Simulation summary

Task: estimate the DFT-HSE06 result for the Ag_Sn (q = 0) defect (4-fold site) in tetragonal Sn₃Ag₄Ba₂Ge (space group P4̄m2, no. 115) (30-atom supercell).
Answer: electronic DOS in a window of about ±0.4 eV centered on the Fermi energy 0.408 states/eV per atom

Task: estimate the DFT (LDA) result for orthorhombic AlHgCdAgS₄ (space group Ama2, no. 40) (remark: doubtful: it includes the strain energy of another functional's geometry).
Answer: E_form -0.62 eV per atom

Q: What does DFT-r2SCAN give for inverse perovskite Ba₃SiO (0 0 1) (slab thickness = 14.8 Å)?
A: The ionisation energy is 1.71 eV.

Q: What does DFT-HSE06 give for MnCu3Te4 (space group P-43m)?
A: The electronic DOS in a window of about ±0.4 eV centered on the Fermi energy is 0.419 states/eV per atom, the spin polarisation near the Fermi level is 19.77 % and the max. atomic spin moment ms is 3.970 μ_B.

Q: What does PBEsol+DMFT give for the Va_Al (q = 0) defect in tetragonal AlCoTi (space group I4mm, no. 107) (27-atom supercell)?
A: The highest long-lived on-site d-electron moment in the paramagnetic (PM) phase is 0.246 μ_B and the maximum short-time (τ = 0) d-shell moment is 1.650 μ_B.

Q: What does DFT-r2SCAN give for rhombohedral PdPt₂Ge₄ (112̄0) (space group R3̄m, no. 166) (slab thickness = 4.0 Å)?
A: The specific surface energy is 0.90 J/m2.

Task: estimate the DFT-PBEsol result for the In_Ca (q = 0) defect (14-fold site) in orthorhombic Ga₂InCa₅ (space group Fmmm, no. 69) (32-atom supercell).
Answer: electronic DOS in a window of about ±0.4 eV centered on the Fermi energy 0.788 states/eV per atom

Task: estimate the DFT-PBEsol result for tetragonal ZnNaAsO₄ (space group I4̄, no. 82).
Answer: elastic stiffness coefficient c33 26.83 GPa, elastic stiffness coefficient c44 26.84 GPa, Voigt-Reuss-Hill Poisson ratio ν_VRH 0.297, longitudinal wave speed cL in a polycrystal 3.753 km/s, aggregate shear-wave velocity VS 2.016 km/s and Debye temperature (elastic) 275.6 K